First-principles data

[Stillinger-Weber (force field)] Cd3Zn5S8 (space group P3m1): B_0 = 82 GPa